First-principles data

At the r2SCAN level, ZrNbAs in Pmmn shows an ε1 at 633 nm of 3.3 and an imaginary part of the relative permittivity at 633 nm of 22.
According to r2SCAN, Sn7Au2Sr3 in P2/m, monoclinic has an ε1 at 633 nm of -7.9 and an imaginary part of the relative permittivity at 633 nm of 18.